DFT results

When adsorbed SiF on tetragonal WSi₂(112) (Si termination, 4.8 Cl/nm² preadsorbed) (in-plane cell area 1.24 nm²) is calculated with rev-vdW-DF2, the shortest adsorbate-surface Si-Si bond length is 2.35 Å, the shortest Si-W distance (adsorbate Si, surface W) is 2.81 Å and the F–Si bond distance in the adsorbate is 1.61 Å.